Calculated properties

Within r2SCAN+rVV10 shifted to the HSE06 gap, MnPt3Se8 (R-3m) is found to have a refractive index at long wavelengths of 3.95, an electronic permittivity of 15.6, a refractive index at 589 nm of 4.32, a birefringence at long wavelengths of 0.634, a birefringence at 589 nm of 1.263 and an onset of direct absorption at 1 per μm of 0.93 eV.